MnWIr6 [P-6m2, #187]; DFT (PBEsol) (remark: not the ground state); energy of mixing ΔE_mix (reference states: WIr3 and MnIr3, both in space group P63/mmc) 4.878 meV per atom; Poisson's ratio from the Hill-averaged bulk and shear moduli 0.275; isotropic aggregate V_P 5.366 km/s; v_t (polycrystal) 2.990 km/s; elastic-constant Debye temperature T_D 412.1 K